1. Zn3Pd8P2 (space group Cmmm), (1 1 0) face, 13.0 Å thick: DFT-r2SCAN calculated band gap 0.00 eV